First-principles data

InGaZnO4 in a low-density amorphous state at 5.53 g/cm³, Zn atom (bonded to 4 O; 2.53 Å from the defect) at interstitial H (charge -1; as a hydroxyl; nearest metals Ga at 2.4 Å, Ga at 2.5 Å, Zn at 2.5 Å, Zn at 2.7 Å and In at 2.9 Å) by LAK on r2SCAN geometries (remark: such values missed their lab check; a learned potential made the glass; metals trap two of the electrons, and in HSE06 such forms are almost never as stable as charge +1; includes a lasting rearrangement of the glass) => ⁶⁷Zn quadrupolar coupling constant C_Q 17.7 MHz